{"formula": "La2PdGa3Ge4", "sg": "P-4m2", "xc": "r²SCAN", "absorptive part of the interband relative permittivity at 0.5 eV": 77, "absorptive part of the interband relative permittivity at 0.75 eV": 40, "absorptive part of the interband relative permittivity at 1 eV": 37, "absorptive part of the interband relative permittivity at 1.25 eV": 36, "absorptive part of the interband relative permittivity at 1.5 eV": 30, "absorptive part of the interband relative permittivity at 2 eV": 26}